formula & system & theory & remark & result \\
\hline
ligand exchange in water ([Mn(C$_{2}$H$_{3}$O$_{2}$)(H$_{2}$O)$_{4}$]⁺ + C$_{2}$H$_{3}$O$_{2}$⁻ ⇄ [Mn(C$_{2}$H$_{3}$O$_{2}$)$_{2}$(H$_{2}$O)$_{3}$] + H$_{2}$O) & ligand, in any protonation state: acetate & ωB97M-V/SMD//B3LYP-D4 with no outer waters & this method missed its lab check; the method's mean absolute error on like measurements is 9.3 log units & decadic logarithm of the complexation constant at 25 °C 5.7; standard Gibbs free energy change for the reaction at 25 °C -32.6 kJ mol⁻¹ \\
displacement of 4 H$_{2}$O from aqueous [Fe(H$_{2}$O)$_{6}$]³⁺ by one C$_{6}$H$_{12}$NO$_{4}$⁻ anion to form [Fe(C$_{6}$H$_{12}$NO$_{4}$)(H$_{2}$O)$_{2}$]²⁺ & ligand, in any protonation state: bicinate & PBE0-D3(BJ)/SMD//B3LYP-D4 with no outer waters & the same calculation in ωB97M-V/SMD missed its lab check; the method's mean absolute error on like measurements is 10.0 log units & decadic logarithm of the complexation constant at 25 °C 27.3 \\
the aqueous equilibrium [Au(SO4)(H2O)]⁻ + SO4²⁻ ⇌ [Au(SO4)2]³⁻ + H2O & ligand, in any protonation state: sulfate & ωB97M-V/SMD//B3LYP-D4 with 12 explicit outer waters & this method missed its lab check; the method's mean absolute error on like measurements is 2.5 log units & decadic logarithm of the complexation constant at 25 °C -3.5; standard Gibbs free energy change for the reaction at 25 °C 20.1 kJ mol⁻¹ \\
ligand exchange in water ([Mn(H$_{3}$SiO$_{4}$)(H$_{2}$O)$_{5}$]⁺ + H$_{3}$SiO$_{4}$⁻ ⇄ [Mn(H$_{3}$SiO$_{4}$)$_{2}$(H$_{2}$O)$_{4}$] + H$_{2}$O) & ligand, in any protonation state: silicate & ωB97M-V/SMD//B3LYP-D4 with 12 explicit outer waters & this method missed its lab check; the method's mean absolute error on like measurements is 2.5 log units & decadic logarithm of the complexation constant at 25 °C 2.2; standard Gibbs free energy change for the reaction at 25 °C -12.7 kJ mol⁻¹ \\
Ag(CH$_{2}$N$_{5}$)(H$_{2}$O)(aq) + CH$_{2}$N$_{5}$⁻ = Ag(CH$_{2}$N$_{5}$)$_{2}$⁻ + H$_{2}$O & ligand, in any protonation state: 5-aminotetrazolate & PBE0-D3(BJ)/SMD//B3LYP-D4 with 12 explicit outer waters & the same calculation in ωB97M-V/SMD missed its lab check; the method's mean absolute error on like measurements is 3.3 log units & decadic logarithm of the complexation constant at 25 °C 4.5 \\
aqueous complexation reaction [V(H$_{2}$O)$_{6}$]³⁺ + HPO$_{4}$²⁻ = [V(H$_{2}$PO$_{4}$)(OH)(H$_{2}$O)$_{4}$]⁺ + H$_{2}$O & ligand, in any protonation state: phosphate & ωB97M-V/SMD//B3LYP-D4 with no outer waters & this method missed its lab check; the method's mean absolute error on like measurements is 9.3 log units & decadic logarithm of the complexation constant at 25 °C 26.1; standard Gibbs free energy change for the reaction at 25 °C -149.2 kJ mol⁻¹ \\
reaction [Cu(H$_{2}$O)$_{6}$]²⁺ + C$_{5}$H$_{8}$NO$_{2}$⁻ ⇌ [Cu(C$_{5}$H$_{8}$NO$_{2}$)(H$_{2}$O)$_{4}$]⁺ + 2 H$_{2}$O in aqueous solution & ligand, in any protonation state: L-prolinate & r²SCAN-D4/SMD//B3LYP-D4 with no outer waters & the same calculation in ωB97M-V/SMD missed its lab check; the method's mean absolute error on like measurements is 10.1 log units & decadic logarithm of the complexation constant at 25 °C 20.7 \\
the aqueous equilibrium [Ir(H2O)6]³⁺ + C2H8N2 ⇌ [Ir(C2H8N2)(H2O)4]³⁺ + 2 H2O & ligand, in any protonation state: ethylenediamine & r²SCAN-D4/SMD//B3LYP-D4 with no outer waters & the same calculation in ωB97M-V/SMD missed its lab check; the method's mean absolute error on like measurements is 10.1 log units & decadic logarithm of the complexation constant at 25 °C 35.6 \\
[Pb(H$_{2}$O)$_{6}$]²⁺ + HPO$_{4}$²⁻ = [Pb(HPO$_{4}$)(H$_{2}$O)$_{5}$] + H$_{2}$O (aqueous) & ligand, in any protonation state: phosphate & PBE0-D3(BJ)/SMD//B3LYP-D4 with 12 explicit outer waters & the same calculation in ωB97M-V/SMD missed its lab check; the method's mean absolute error on like measurements is 3.3 log units & decadic logarithm of the complexation constant at 25 °C 6.9 \\
aqueous complexation [Ag(C$_{3}$H$_{2}$O$_{4}$)(H$_{2}$O)$_{2}$]⁻ + C$_{3}$H$_{2}$O$_{4}$²⁻ = [Ag(C$_{3}$H$_{2}$O$_{4}$)$_{2}$]³⁻ + 2 H$_{2}$O & ligand, in any protonation state: malonate & LC-ωPBE-D3(BJ)/SMD//B3LYP-D4 with no outer waters & the same calculation in ωB97M-V/SMD missed its lab check; the method's mean absolute error on like measurements is 10.4 log units & decadic logarithm of the complexation constant at 25 °C 3.6 \\
aqueous complexation reaction [Mn(H$_{2}$O)$_{6}$]³⁺ + SO$_{4}$²⁻ = [Mn(SO$_{4}$)(H$_{2}$O)$_{5}$]⁺ + H$_{2}$O & ligand, in any protonation state: sulfate & LC-ωPBE-D3(BJ)/SMD//B3LYP-D4 with no outer waters & the same calculation in ωB97M-V/SMD missed its lab check; the method's mean absolute error on like measurements is 10.4 log units & decadic logarithm of the complexation constant at 25 °C 22.6 \\
the aqueous equilibrium [Ce(H2O)8]³⁺ + C6H6NO6³⁻ ⇌ [Ce(C6H6NO6)(H2O)5] + 3 H2O & ligand, in any protonation state: nitrilotriacetate & LC-ωPBE-D3(BJ)/SMD//B3LYP-D4 with no outer waters & the same calculation in ωB97M-V/SMD missed its lab check; the method's mean absolute error on like measurements is 10.4 log units & decadic logarithm of the complexation constant at 25 °C 29.9 \\
the aqueous equilibrium [Ga(H2O)6]³⁺ + C7H4O3²⁻ ⇌ [Ga(C7H4O3)(H2O)4]⁺ + 2 H2O & ligand, in any protonation state: salicylate & ωB97M-V/SMD//B3LYP-D4 with 12 explicit outer waters & this method missed its lab check; the method's mean absolute error on like measurements is 2.5 log units & decadic logarithm of the complexation constant at 25 °C 17.5; standard Gibbs free energy change for the reaction at 25 °C -99.8 kJ mol⁻¹ \\
C$_{3}$H$_{4}$N$_{2}$ binding to [Sn(C$_{3}$H$_{4}$N$_{2}$)(H$_{2}$O)$_{3}$]²⁺ in water (giving [Sn(C$_{3}$H$_{4}$N$_{2}$)$_{2}$(H$_{2}$O)$_{2}$]²⁺ + H$_{2}$O) & ligand, in any protonation state: imidazole & ωB97M-V/C-PCM//B3LYP-D4 with no outer waters & the same calculation in ωB97M-V/SMD missed its lab check & decadic logarithm of the complexation constant at 25 °C 5.0 \\
[Cd(C$_{2}$H$_{7}$NO)(H$_{2}$O)$_{4}$]²⁺ + C$_{2}$H$_{7}$NO = [Cd(C$_{2}$H$_{7}$NO)$_{2}$(H$_{2}$O)$_{2}$]²⁺ + 2 H$_{2}$O (aqueous) & ligand, in any protonation state: ethanolamine & PBE0-D3(BJ)/SMD//B3LYP-D4 with 12 explicit outer waters & the same calculation in ωB97M-V/SMD missed its lab check; the method's mean absolute error on like measurements is 3.3 log units & decadic logarithm of the complexation constant at 25 °C 3.5 \\
the aqueous equilibrium [Sc(C2H5NO2)(OH)(H2O)4]²⁺ + C2H4NO2⁻ ⇌ [Sc(C2H4NO2)2(H2O)3]⁺ + 2 H2O & ligand, in any protonation state: glycinate & r²SCAN-D4/SMD//B3LYP-D4 with 12 explicit outer waters & the same calculation in ωB97M-V/SMD missed its lab check; the method's mean absolute error on like measurements is 2.9 log units & decadic logarithm of the complexation constant at 25 °C 4.3 \\
aqueous ligand substitution [Fe(H$_{2}$O)$_{6}$]³⁺ + C$_{4}$H$_{13}$N$_{3}$ → [Fe(C$_{4}$H$_{14}$N$_{3}$)(OH)(H$_{2}$O)$_{3}$]³⁺ + 2 H$_{2}$O & ligand, in any protonation state: diethylenetriamine & ωB97M-V/SMD//B3LYP-D4 with no outer waters & this method missed its lab check; the method's mean absolute error on like measurements is 9.3 log units & decadic logarithm of the complexation constant at 25 °C 27.1; standard Gibbs free energy change for the reaction at 25 °C -154.9 kJ mol⁻¹ \\
the aqueous equilibrium [Ti(H2O)6]³⁺ + HPO4²⁻ ⇌ [Ti(H2PO4)(OH)(H2O)4]⁺ + H2O & ligand, in any protonation state: phosphate & r²SCAN-D4/SMD//B3LYP-D4 with no outer waters & the same calculation in ωB97M-V/SMD missed its lab check; the method's mean absolute error on like measurements is 10.1 log units & decadic logarithm of the complexation constant at 25 °C 27.2 \\
formation of [Fe(C$_{2}$O$_{4}$)$_{2}$(H$_{2}$O)$_{2}$]²⁻ from [Fe(C$_{2}$O$_{4}$)(H$_{2}$O)$_{4}$] and C$_{2}$O$_{4}$²⁻ with release of 2 H$_{2}$O in aqueous solution & ligand, in any protonation state: oxalate & r²SCAN-D4/SMD//B3LYP-D4 with no outer waters & the same calculation in ωB97M-V/SMD missed its lab check; the method's mean absolute error on like measurements is 10.1 log units & decadic logarithm of the complexation constant at 25 °C 10.4 \\
formation of the neutral aqueous complex [CuBr$_{2}$(H$_{2}$O)$_{3}$] from [CuBr(H$_{2}$O)$_{4}$]⁺ and Br⁻ with release of H$_{2}$O & - & r²SCAN-D4/SMD//B3LYP-D4 with 12 explicit outer waters & the same calculation in ωB97M-V/SMD missed its lab check; the method's mean absolute error on like measurements is 2.9 log units & decadic logarithm of the complexation constant at 25 °C 0.9 \\
ligand exchange in water ([Mn(H$_{2}$PO$_{4}$)(H$_{2}$O)$_{5}$]⁺ + H$_{2}$PO$_{4}$⁻ ⇄ [Mn(H$_{2}$PO$_{4}$)$_{2}$(H$_{2}$O)$_{4}$] + H$_{2}$O) & ligand, in any protonation state: phosphate & PBE0-D3(BJ)/SMD//B3LYP-D4 with no outer waters & the same calculation in ωB97M-V/SMD missed its lab check; the method's mean absolute error on like measurements is 10.0 log units & decadic logarithm of the complexation constant at 25 °C 7.0 \\
conversion of aqueous [Co(C$_{2}$H$_{3}$O$_{2}$)(H$_{2}$O)$_{5}$]²⁺ to [Co(C$_{2}$H$_{3}$O$_{2}$)$_{2}$(H$_{2}$O)$_{4}$]⁺ by uptake of C$_{2}$H$_{3}$O$_{2}$⁻ and loss of H$_{2}$O & ligand, in any protonation state: acetate & PBE0-D3(BJ)/SMD//B3LYP-D4 with no outer waters & the same calculation in ωB97M-V/SMD missed its lab check; the method's mean absolute error on like measurements is 10.0 log units & decadic logarithm of the complexation constant at 25 °C 14.5 \\
aqueous equilibrium [Ni(C2H3O2)2(H2O)3] + C2H3O2⁻ ⇌ [Ni(C2H3O2)3(H2O)3]⁻ & ligand, in any protonation state: acetate & LC-ωPBE-D3(BJ)/SMD//B3LYP-D4 with no outer waters & the same calculation in ωB97M-V/SMD missed its lab check; the method's mean absolute error on like measurements is 10.4 log units & decadic logarithm of the complexation constant at 25 °C 3.0 \\
complexation equilibrium [FeI(H$_{2}$O)$_{5}$]²⁺ + I⁻ ⇌ [FeI$_{2}$(H$_{2}$O)$_{4}$]⁺ + H$_{2}$O in water & - & LC-ωPBE-D3(BJ)/SMD//B3LYP-D4 with no outer waters & the same calculation in ωB97M-V/SMD missed its lab check; the method's mean absolute error on like measurements is 10.4 log units & decadic logarithm of the complexation constant at 25 °C 7.3 \\